Calculated properties

Li2CaSiO4 (I-42m); r²SCAN (remark: signs depend on the cell's orientation); ions' part of the Pockels coefficient (r63) 0.46 pm/V; ions' part of the Pockels coefficient (r41) 0.07 pm/V
Nb<sub>2</sub>PdS<sub>5</sub> (C2/m), electrons in the conduction band; HSE06 + spin-orbit coupling; Seebeck coefficient at 900 K (doping 1e+18 per cm³) -3 μV/K; Seebeck coefficient at 900 K (doping 1e+19 per cm³) -3 μV/K; Seebeck coefficient at 900 K (doping 1e+20 per cm³) -8 μV/K; Seebeck coefficient at 900 K (doping 1e+21 per cm³) -42 μV/K
RbBa<sub>4</sub>Sb<sub>3</sub>O (I4/mcm), at 600 K; r2SCAN+rVV10; lattice thermal conductivity 0.59 W/(m K); isotopically pure lattice thermal conductivity 0.59 W/(m K); lattice thermal conductivity in 100 nm grains 0.51 W/(m K); lattice thermal diffusivity 0.52 mm²/s; isochoric heat capacity 1.12 MJ/(m³ K); heat capacity weighted anharmonic linewidth percent of frequency 4.4
Hg<sub>3</sub>Te<sub>2</sub>Cl<sub>2</sub> (I2<sub>1</sub>3); r2SCAN+rVV10 and r2SCAN; elastic constant (C11) 38.2 GPa; elastic constant (C12) 18.2 GPa; elastic constant (C44) 8.2 GPa
LaMn<sub>2</sub>O<sub>5</sub> (Pbam), at 300 K; r2SCAN+U; lattice thermal conductivity (a) 8.8 W/(m K); lattice thermal conductivity (b) 12 W/(m K); lattice thermal conductivity (c) 13 W/(m K)
h-BN (P63/mmc), holes; PBEsol on HSE06 bands; density of states mass of all valleys at 300 K 7.4 m_e; effective density of states at 300 K 51 ×10¹⁹ per cm³; modelled Seebeck coefficient at 1e18 per cm3 at 300 K 700 μV/K; modelled highest power factor at 300 K 160 μW/(cm K²); electronic permittivity 3.70; static permittivity 5.1
orthorhombic Y<sub>2</sub>TiO<sub>5</sub>; r²SCAN; mean linear thermal expansion (1000 K) 9.0 ppm/K; mean linear thermal expansion (1300 K) 9.1 ppm/K
wurtz-kesterite Ag<sub>2</sub>CdSnS<sub>4</sub>, electrons in the conduction band; r2SCAN + spin-orbit coupling; Seebeck coefficient at 900 K (doping 1e+18 per cm³) -397 μV/K; Seebeck coefficient at 900 K (doping 1e+19 per cm³) -215 μV/K; Seebeck coefficient at 900 K (doping 1e+20 per cm³) -81 μV/K